Crystal & Case & Functional & Remark & Result \\
\hline
an isolated pair of neutral C and Pb atoms & lowest electronic state found, relative to the separate atoms & scalar-relativistic Hartree-Fock & not checked against measurements & interaction energy ΔE_int at 0.5 Å 812.6 eV; interaction energy ΔE_int at 0.6 Å 459.3 eV; interaction energy ΔE_int at 0.7 Å 267.9 eV \\
single gas-phase pair of neutral Cl and Ir atoms & lowest-energy state found, with respect to the isolated atoms & scalar-relativistic LDA & not checked against measurements; lacks spin-orbit coupling, which matters here & interaction energy ΔE_int at 1 Å 126.8 eV; interaction energy ΔE_int at 1.1 Å 76.38 eV; interaction energy ΔE_int at 1.2 Å 45.51 eV; interaction energy ΔE_int at 1.3 Å 26.17 eV; interaction energy ΔE_int at 1.4 Å 13.89 eV; interaction energy ΔE_int at 1.5 Å 6.092 eV \\
single gas-phase pair of neutral Br and Ba atoms & lowest-energy state found, with respect to the isolated atoms & scalar-relativistic LDA & not checked against measurements & interaction energy ΔE_int at 2.2 Å -1.917 eV; interaction energy ΔE_int at 2.4 Å -3.790 eV \\
an isolated pair of neutral K and Ru atoms & lowest electronic state found, relative to the separate atoms & scalar-relativistic PBE0 & not checked against measurements & interaction energy ΔE_int at 0.6 Å 855.8 eV; interaction energy ΔE_int at 0.7 Å 514.8 eV; interaction energy ΔE_int at 0.8 Å 304.9 eV; interaction energy ΔE_int at 0.9 Å 182.9 eV; interaction energy ΔE_int at 1 Å 113.4 eV; interaction energy ΔE_int at 1.1 Å 72.44 eV \\
single gas-phase pair of neutral Sc and Ir atoms & lowest-energy state found, with respect to the isolated atoms & scalar-relativistic CCSD(T) & not checked against measurements; lacks spin-orbit coupling, which matters here & interaction energy ΔE_int at 1 Å 135.3 eV; interaction energy ΔE_int at 1.1 Å 80.96 eV; interaction energy ΔE_int at 1.2 Å 47.41 eV; interaction energy ΔE_int at 1.3 Å 26.41 eV; interaction energy ΔE_int at 1.4 Å 13.33 eV; interaction energy ΔE_int at 1.5 Å 5.311 eV \\
single gas-phase pair of neutral Ge and Sb atoms & lowest-energy state found, with respect to the isolated atoms & scalar-relativistic r²SCAN & not checked against measurements & interaction energy ΔE_int at 0.7 Å 785.0 eV; interaction energy ΔE_int at 0.8 Å 479.7 eV; interaction energy ΔE_int at 0.9 Å 292.0 eV; interaction energy ΔE_int at 1 Å 179.3 eV; interaction energy ΔE_int at 1.1 Å 112.3 eV; interaction energy ΔE_int at 1.2 Å 71.58 eV \\
an isolated pair of neutral Si and Pt atoms & lowest electronic state found, relative to the separate atoms & scalar-relativistic Hartree-Fock & not checked against measurements & interaction energy ΔE_int at 0.25 Å 10169.7 eV; interaction energy ΔE_int at 0.3 Å 6507.6 eV; interaction energy ΔE_int at 0.35 Å 4375.8 eV; interaction energy ΔE_int at 0.4 Å 3047.6 eV; interaction energy ΔE_int at 0.45 Å 2165.9 eV; interaction energy ΔE_int at 0.5 Å 1565.6 eV \\
an isolated pair of neutral Sn and Xe atoms & lowest electronic state found, relative to the separate atoms & scalar-relativistic PBE0 & not checked against measurements & interaction energy ΔE_int at 2.4 Å 1.821 eV; interaction energy ΔE_int at 2.6 Å 0.741 eV; interaction energy ΔE_int at 2.8 Å 0.227 eV; interaction energy ΔE_int at 3 Å 0.002 eV; interaction energy ΔE_int at 3.25 Å -0.089 eV \\
single gas-phase pair of neutral Ga and Tc atoms & lowest-energy state found, with respect to the isolated atoms & scalar-relativistic PBE0 & not checked against measurements & interaction energy ΔE_int at 0.3 Å 8431.2 eV; interaction energy ΔE_int at 0.35 Å 5668.5 eV; interaction energy ΔE_int at 0.4 Å 3920.4 eV; interaction energy ΔE_int at 0.45 Å 2814.1 eV; interaction energy ΔE_int at 0.5 Å 2070.1 eV; interaction energy ΔE_int at 0.6 Å 1084.9 eV \\
single gas-phase pair of neutral In and Re atoms & lowest-energy state found, with respect to the isolated atoms & scalar-relativistic LDA & not checked against measurements & interaction energy ΔE_int at 0.9 Å 438.3 eV; interaction energy ΔE_int at 1 Å 274.0 eV \\
an isolated pair of neutral Ge and Rb atoms & lowest electronic state found, relative to the separate atoms & scalar-relativistic Hartree-Fock & not checked against measurements & interaction energy ΔE_int at 0.7 Å 598.0 eV; interaction energy ΔE_int at 0.8 Å 355.3 eV; interaction energy ΔE_int at 0.9 Å 224.7 eV; interaction energy ΔE_int at 1 Å 148.9 eV; interaction energy ΔE_int at 1.1 Å 101.3 eV; interaction energy ΔE_int at 1.2 Å 69.80 eV \\
single gas-phase pair of neutral S and Nb atoms & lowest-energy state found, with respect to the isolated atoms & scalar-relativistic Hartree-Fock & not checked against measurements & interaction energy ΔE_int at 0.5 Å 1232.6 eV; interaction energy ΔE_int at 0.6 Å 707.8 eV; interaction energy ΔE_int at 0.7 Å 441.2 eV; interaction energy ΔE_int at 0.8 Å 284.8 eV; interaction energy ΔE_int at 0.9 Å 184.3 eV; interaction energy ΔE_int at 1 Å 118.5 eV \\